First-principles data

the reaction SiHCl3* → SiCl3* + H* on Si-terminated Mo3Si(110) precovered with 8.9 Si per nm², 1.35 nm² cell; r2SCAN+rVV10//rev-vdW-DF2 (remark: the same calculation in rev-vdW-DF2 missed its lab check on clean surfaces' barriers; it binds differently on the clean surface; the clean surface's value is doubtful); transition-state energy relative to that on the clean surface, both referenced to the gas phase 0.49 eV
CH₂C(C)CH* → CH₂CC* + CH* on the Al/Cu-terminated η2-CuAl(001) surface, indexed with b < c < a; r2SCAN+rVV10//rev-vdW-DF2 (remark: the same calculation in rev-vdW-DF2 missed its lab check); transition-state energy relative to the adsorbed reactant 1.37 eV
the gas-phase protolysis Si(CH3)3(N(CH3)2) + PH3 → CH3Si(CH3)2PH2 + HN(CH3)2; ωB97X-D3(BJ); bond length r(Si–N) (reactant 1, reacting bond) 1.74 angstrom; MBO of the reacting Si–N bond in reactant 1 1.07; Hirshfeld charge of Si in the first reactant 0.41 e; length of the hydrogen–phosphorus bond that reacts in the second reactant 1.42 angstrom; Mayer bond order in reactant 2 of the H–P bond involved in the reaction 0.98
titanium disilicide (Fddd), freestanding 1.24-nm-thick (010)-oriented thin film, a the smallest lattice constant and c the largest, thickness 18 atomic layers, Si outermost on each face with the cut 0.72 Å above the next Ti layer, ordered one-sided adsorption of 4.9 F atoms per square nanometer on top, conduction parallel to [101̄] at 300 K; r²SCAN (remark: not checked against measurements); ballistic electrical conductance per unit width with a rigid -0.2 eV shift of the Fermi level 6.04 G₀/nm; ballistic electrical conductance per unit width with a rigid -0.1 eV shift of the Fermi level 5.90 G₀/nm; ballistic electrical conductance per unit width with a rigid +0.1 eV shift of the Fermi level 5.17 G₀/nm; ballistic electrical conductance per unit width with a rigid +0.2 eV shift of the Fermi level 4.74 G₀/nm
one N atom on suspended 1H-WS₂ monolayer with a closest-spaced top–bottom pair of S vacancies; r2SCAN+rVV10 (remark: bonds of the sheet break open; only between two bound sites, not for getting free; leaving the opening costs more); zero-point-energy correction to the through-sheet barrier measured from the adsorption minimum -0.03 eV
gas-phase oxidative addition WCp2 + SiH2Cl2 → WH(SiHCl2)Cp2; transition-state theory with Eckart tunneling on PBE0-D3(BJ)//ωB97X-D3(BJ) (remark: the same calculation in ωB97M-V missed its lab check on rates; part of the path wasn't followed, so the barrier may be higher; needs a change of spin, so may be far slower; overstated, as the saddle lies below the reactants; may be far slower at low pressure; strong spin-orbit coupling is left out); log₁₀ k∞ at 100 °C (triplet PES, k∞ in cm³ molec⁻¹ s⁻¹) -13.4; log₁₀ k∞ at 200 °C (triplet PES, k∞ in cm³ molec⁻¹ s⁻¹) -13.7; log₁₀ k∞ at 300 °C (triplet PES, k∞ in cm³ molec⁻¹ s⁻¹) -13.9; log₁₀ k∞ at 400 °C (triplet PES, k∞ in cm³ molec⁻¹ s⁻¹) -14.0
non-crystalline Al₃O₃N, one triplet O2 molecule, site of lowest insertion energy in one supercell, nearest atom of the unperturbed glass 1.72 Å from its center, tightest contact O–Al 1.98 Å, thermal motion neglected; r2SCAN+rVV10 (remark: a learned potential made the glass; bonds of the glass change; the search can miss sites where the gas takes an electron or reacts; the gas is partly an ion, which semilocal DFT favours; some of the gas's spin passes to the glass); net Bader charge on the molecule -0.58 e; fraction of the free-molecule spin retained on the molecule 0.73; bond length of the molecule 1.293 angstrom; largest atomic displacement u_max (glass atoms only) 0.68 angstrom; deformation energy of the glass 0.89 eV; residual network strain energy once the penetrant is removed 0.06 eV
β-Si₃N₄(0001) slab terminated by 6.0 OH and 6.0 NH per square nanometer of surface, Ta atom (bonded to 5 Cl, and to O of the surface) of intact adsorbed TaCl5, at a coverage of 0.67/nm²; r2SCAN on r2SCAN+rVV10 geometries (remark: the surface is metastable, as it has a lower form; a bond of the surface opens); ground-state partial charge on Ta from Bader analysis 2.63 e
Si(100)-(2×1), with one NH2 and one H on each dimer, and every NH2 on the same side of the row, band of the Si-N stretch of NH2 bonded to Si (4 modes per cell) at the reacting site before the step N-H* + HfCl4 → N-HfCl3* + HCl, 1.2 nm² cell; rev-vdW-DF2; intensity-weighted band center in the harmonic approximation 788 cm⁻¹
STO (Pm3̄m), (110) facet, cubic perovskite structure, 16.6 Å slab, relaxed in the 1×1 cell, a cut that shares one atomic plane's atoms between the two sides, with O outermost on both sides; r²SCAN (remark: in r2SCAN the structure is unstable, or nearly so, even before it's strained; may depend on the slab's thickness; may be a surface state); ionisation potential (vacuum level minus highest occupied level) 6.36 eV
amorphous oxide with a metal composition of In:Ga:Zn = 2:1:1, Zn atom (bonded to 5 O; 3.64 Å from the defect) at interstitial H (charge +1; as a hydroxyl; nearest metals Zn at 2.5 Å, In at 2.5 Å, Ga at 2.7 Å, In at 2.7 Å and In at 2.9 Å); HSE06 on r2SCAN geometries (remark: such values missed their lab check; a learned potential made the glass; includes a lasting rearrangement of the glass); C_Q (e²qQ/h) of ⁶⁷Zn 14.8 MHz
aqueous conversion of [Mo(HPO4)(H2O)5]⁺ (octahedral, quartet, ligand bound by 1 phosphoryl O, protonated at phosphoryl O) to [Mo(HPO4)(H2O)4]⁺ (octahedral, quartet, ligand bound by 2 phosphoryl O, protonated at phosphoryl O), balanced by liquid water; ligand, in any protonation state: phosphate; LC-ωPBE-D3(BJ)/SMD//B3LYP-D4 with no outer waters (remark: not checked against measurements); change in standard Gibbs free energy at 25 °C 14.2 kJ/mol
amorphous indium zinc oxide with an atomic In:Zn ratio of 2:1, Zn atom (bonded to 4 O at 1.91 to 2.22 Å), pristine structure from quench run 3; r²SCAN (remark: such values missed their lab check; a learned potential made the glass); C_Q (e²qQ/h) of ⁶⁷Zn 30.8 MHz; asymmetry parameter of the nuclear quadrupole interaction 0.59
carbon (Fd3̄m), substitutional Co atom, total magnetic moment 1 μB for q = 0 and 2 μB for q = -1; r²SCAN (remark: such energies were too low in their lab check); Eem for electron capture at q = 0 (vertical, if radiative) 1.20 eV; optical ionization energy (vertical) for electron detrapping from charge -1 1.61 eV; Eem for hole capture at q = -1 (vertical, if radiative) 2.75 eV; E_abs for hole photoemission to the valence band from q = 0 (vertical) 3.16 eV
amorphous indium zinc oxide with an atomic In:Zn ratio of 1:3, O atom (bonded to 4 Zn; 3.14 Å from the defect) at an O vacancy holding one H (charge -1; as H on metal; the missing O was bonded to 1 In and 3 Zn; nearest metals Zn at 1.9 Å, Zn at 2.0 Å, Zn at 2.1 Å, In at 2.2 Å and Zn at 3.1 Å); r²SCAN (remark: such values missed their lab check; a learned potential made the glass; it may ionize in a larger cell; metals trap two of the electrons, and in HSE06 such forms are almost never as stable as charge +1); ¹⁷O quadrupolar coupling constant C_Q -2.54 MHz; asymmetry parameter of the nuclear quadrupole interaction 0.68
wurtzite aluminum nitride, complex of N-site O and Al-site Ti, charge +1, spin 1/2, about Cs symmetry, nucleus: Al with 4 N at 1.87 to 1.91 Å, 2.98 Å from the atom with the most spin, mean of 2 alike; DD-PBE0 on HSE06 geometries; e²qQ/h of ²⁷Al 4.17 MHz; atomic spin population (Voronoi partitioning) 0.002 electrons
amorphous oxide with a metal composition of In:Ga:Zn = 1:3:2, Ga atom (bonded to 4 O at 1.87 to 1.92 Å), pristine structure from quench run 8; r²SCAN (remark: such values missed their lab check; a learned potential made the glass); ⁷¹Ga C_Q 40.1 MHz; asymmetry parameter of the nuclear quadrupole interaction 0.36
tantalum carbide (Fm3̄m), isolated [100] nanowire with a diameter of 1.01 nm, made, 32 atoms per unit cell, composition Ta₁₆C₁₆, T = 300 K, transport along the wire axis; PBEsol on rescaled r2SCAN geometries (remark: not checked against measurements); ballistic Landauer conductance at μ − EF = -0.2 eV 8.75 G₀; ballistic Landauer conductance at μ − EF = -0.1 eV 9.56 G₀; ballistic Landauer conductance at μ − EF = +0.1 eV 9.99 G₀; ballistic Landauer conductance at μ − EF = +0.2 eV 9.85 G₀
MoSi2 (I4/mmm), cleavage through a sheet of interstitial H in the (001) plane, C11b structure, 2.44 H per nm² or 1 per 4 primitive cells of the plane, neutral cell, cut between atomic planes 1.33 Å apart, with Si outermost on both sides, with H in the crystal before cleaving; r²SCAN; Bader charge on H -0.63 e; minimum H-Si distance 1.787 angstrom; length increase ΔL perpendicular to the sheet 0.01 angstrom
amorphous HfSiO4, reaction Hf-O + H2S → Hf-SH + H-O of one molecule with one Hf-O bond, at one 1.97 Å bond picked for a low product, with the attacked Hf bonded to 6 O, and the leaving O to 2 Hf at an angle of 107° to the bond; r2SCAN+rVV10 (remark: this method missed its lab check on reaction energies; a learned potential made the glass; other bonds change too; the search is unsure in glasses with a metal; the attacked bond doesn't fully break); ΔG of reaction at 25 °C, 1 bar per gas -0.52 eV; ΔG of reaction at 400 °C, 1 bar per gas 0.10 eV; ΔG of reaction at 900 °C, 1 bar per gas 0.88 eV
gaseous ZrF2(NMe2), name: (dimethylamido)difluorozirconium; G0W0@ωB97X-D3(BJ)//ωB97X-D3(BJ) (remark: not checked against measurements); BE of occupied level 1 (levels counted from the highest, degeneracies grouped) 6.9 eV; BE of occupied level 2 (levels counted from the highest, degeneracies grouped) 9.2 eV; BE of occupied level 3 (levels counted from the highest, degeneracies grouped) 11.7 eV; BE of occupied level 4 (levels counted from the highest, degeneracies grouped) 13.6 eV; BE of occupied level 5 (levels counted from the highest, degeneracies grouped) 14.1 eV; BE of occupied level 6 (levels counted from the highest, degeneracies grouped) 14.4 eV
Si diffusion in fcc Al along the Σ3 (111) symmetric tilt grain boundary with tilt axis [11̄0]; RPBE (remark: the same calculation in r2SCAN missed its lab check); Em of the Si–vacancy complex on Al sites, ∥ [11̄0] 0.51 eV; Em of the Si–vacancy complex on Al sites, ∥ [112̄] 0.51 eV; Em^[11̄0] (Si interstitial/interstitialcy) 0.20 eV; Em^[112̄] (Si interstitial/interstitialcy) 0.20 eV
suspended 6-cation-layer-thick TiO₂ membrane cut parallel to the (101) plane of anatase (I41/amd), 2×1 cell, bare, 1 Ca_Ti + 1 V_O per 39 Å² cell, dopants in the second cation layer; r2SCAN on r2SCAN+rVV10 geometries (remark: the same calculation in r2SCAN+rVV10 missed its lab check); segregation energy of calcium relative to the middle of the film, negative if favourable -0.052 eV per Ca
rock-salt magnesium oxide, complex of O-site N and O-site N, charge +2, D2h symmetry, local vibrational mode: the 2nd highest of 2; HSE06 at r2SCAN's lattice (remark: its lab check passed, but had no case like this); harmonic frequency 745 cm⁻¹